Computed values

| Crystal | Symmetry | Case | Method | Remark | Result |
|---|---|---|---|---|---|
| Ni4GeSi | Pmmn, no. 59 | - | DFT-r2SCAN | - | N(E) within ~0.4 eV of EF 0.499 states/eV per atom |
| TaW3S8 | Pmm2, no. 25 | at 2 GPa | rSCAN | - | N(E) within ~0.4 eV of EF 0.200 states/eV per atom |
| SnGe3 | Cm | - | DFT-r2SCAN | - | N(E) within ~0.4 eV of EF 0.058 states/eV per atom |
| LuB4 | P4/mbm | on the lattice of YB4 | DFT-PBE | - | N(E) within ~0.4 eV of EF 0.110 states/eV per atom |
| WVO4 | P2_1/c, no. 14 | spins ferromagnetic | DFT-PBE | - | N(E) within ~0.4 eV of EF 0.560 states/eV per atom; spin polarization near the Fermi level 26.99 %; highest spin moment of any atom 1.467 Bohr magnetons |
| AlB2P3 | P-6m2, no. 187 | - | PBEsol+D3(BJ) | - | N(E) within ~0.4 eV of EF 0.241 states/eV per atom |
| Mo12Pt2AgAl | P2/m, no. 10 | -3% biaxial strain in the (010) plane | DFT-PBE | - | N(E) within ~0.4 eV of EF 0.788 states/eV per atom; strain energy 48.62 meV per atom; average in-plane stress (tensile positive) -17.29 GPa |
| TaMoSn2S8 | Pmm2, no. 25 | +1% biaxial strain in the (010) plane | DFT (LDA) | - | N(E) within ~0.4 eV of EF 0.429 states/eV per atom |
| Co5CuSn6 | P-3m1 | - | WC | - | N(E) within ~0.4 eV of EF 0.808 states/eV per atom |
| TaW3Si8 | C2/m, no. 12 | +1% uniaxial strain along [100] | DFT-PBE | - | N(E) within ~0.4 eV of EF 0.216 states/eV per atom; strain energy 1.887 meV per atom; uniaxial stress σ (positive in tension) 4.328 GPa |
| WMoTe4 | P21/m | +1.5% uniaxial strain along [100] | DFT-PBEsol | - | N(E) within ~0.4 eV of EF 0.354 states/eV per atom |
| Ti4CoNi3Si4 | Pm, no. 6 | +2% biaxial strain in the (001) plane | DFT (LDA) | - | N(E) within ~0.4 eV of EF 0.625 states/eV per atom; strain energy 10.37 meV per atom; average in-plane stress (tensile positive) 6.349 GPa |
| PtAl | P4/mmm, no. 123 | on the lattice of PtFe | DFT-PBEsol | - | N(E) within ~0.4 eV of EF 0.258 states/eV per atom |
| ScTa | Pmmn, no. 59 | - | revPBE | - | N(E) within ~0.4 eV of EF 0.979 states/eV per atom |
| Co3Ni2Si10 | Immm, no. 71 | +3.6% shear strain between [001] and [100] | DFT-PBE | doubtful: the average over energy may be far from the value at the Fermi level itself, and can even change the other way | N(E) within ~0.4 eV of EF 0.224 states/eV per atom |
| palladium silicide | Pnnm, no. 58 | at 5 GPa | DFT-r2SCAN | - | N(E) within ~0.4 eV of EF 0.405 states/eV per atom |